{"compound": "HfCl₄ on the fluorinated α-Al₂O₃ (0001) face with 5.1 on-top F and 5.1 bridging F per square nanometre", "system": "adsorbed without dissociation, 0.73/nm²", "method": "r2SCAN+rVV10", "remark": "not checked against measurements", "adsorption energy (negative if bound) [eV]": -1.11}
{"compound": "atomic N adsorbed on fluorinated β-Ga2O3(010), with 2.9 terminal F and 8.7 bridging F per nm²", "system": "surface coverage 0.73 /nm²", "method": "r2SCAN+rVV10", "remark": "not checked against measurements; the surface is metastable, as it has a lower form; a bond of the surface opens", "adsorption energy (negative if bound) [eV]": -1.18, "ΔE_ads relative to ½ N₂(g) [eV]": 3.61}
{"compound": "CF₃COOH on Ru(0001)-(1×1)-H with H in fcc hollow sites", "system": "adsorbed without dissociation, 0.99/nm²", "method": "rev-vdW-DF2", "remark": "not checked against measurements; at best metastable, as a reacted form is lower in r2SCAN+rVV10", "adsorption energy (negative if bound) [eV]": -0.30}
{"compound": "atomic H adsorbed on α-quartz SiO2(0001) with 9.7 F per nm²", "system": "surface coverage 0.70 /nm²", "method": "RPBE-D3//r2SCAN+rVV10", "remark": "not checked against measurements", "adsorption energy (negative if bound) [eV]": -0.03, "ΔE_ads relative to ½ H₂(g) [eV]": 2.26}
{"compound": "Pt(MeCp)Me3 adsorbed on bare Si(100), with buckled dimers (p(2×2))", "system": "adsorbed without dissociation, 0.85/nm²", "method": "ωB97M-V//r2SCAN+rVV10", "remark": "the same calculation in r2SCAN+rVV10 missed its lab check; partly dissociated, with a bond stretched by over 18%; at best metastable, as a reacted form is lower in r2SCAN+rVV10", "adsorption energy (negative if bound) [eV]": -1.74}
{"compound": "adsorbed SiF₃N(CH₃)₂ on Si-terminated tetragonal WSi₂(112)", "method": "RPBE//rev-vdW-DF2", "remark": "the same calculation in rev-vdW-DF2 missed its lab check", "adsorption energy E_ads (negative = bound) [eV]": 0.21, "E_form relative to CH₄, NH₃, SiH₄, HF and H₂ gases [eV]": -1.44}
{"compound": "EtSH adsorbed on 4H-SiC(0001), with one H on each top Si atom", "system": "adsorbed without dissociation, 1.02/nm²", "method": "ωB97M-V//r2SCAN+rVV10", "remark": "not checked against measurements", "adsorption energy (negative if bound) [eV]": -0.31}
{"compound": "Si(CH₃)₃(N(C(CH₃)(NCH₃))(CH₃))/Co(0001)", "method": "optB88-vdW//rev-vdW-DF2", "remark": "the same calculation in rev-vdW-DF2 missed its lab check", "adsorption energy E_ads (negative = bound) [eV]": -1.43, "energy of formation from CH₄(g), NH₃(g), SiH₄(g) and H₂(g) [eV]": 3.39}
{"compound": "Ti(NMe2)4 adsorbed on amorphous InGaZnO4 with 6.9 OH per nm²", "system": "adsorbed without dissociation, 0.86/nm²", "method": "rev-vdW-DF2//r2SCAN+rVV10", "remark": "not checked against measurements; one small patch, and a learned potential made the glass; the surface is metastable, as it has a lower form", "adsorption energy (negative if bound) [eV]": -1.88}
{"compound": "AlH(N(CH3)2)2 adsorbed on Al-terminated γ-TiAl(110)", "method": "rev-vdW-DF2", "remark": "this method missed its lab check", "adsorption energy E_ads (negative = bound) [eV]": -2.86, "formation energy referenced to solid Al and gas-phase CH₄, NH₃ and H₂ [eV]": 0.79}
{"compound": "GaEt3 adsorbed on β-Si3N4(0001) with 6.0 NH2 and 6.0 NH per nm²", "system": "adsorbed without dissociation, 0.67/nm²", "method": "rev-vdW-DF2//r2SCAN+rVV10", "remark": "not checked against measurements", "adsorption energy (negative if bound) [eV]": -1.01}
{"compound": "surface-bound SiBr₃N(CH₃)₂ on (101̄1)-oriented hexagonal MoSi₂ with silicon termination", "method": "RPBE//rev-vdW-DF2", "remark": "the same calculation in rev-vdW-DF2 missed its lab check", "adsorption energy E_ads (negative = bound) [eV]": 0.35, "E_form relative to CH₄, NH₃, SiH₄, HBr and H₂ gases [eV]": 0.28}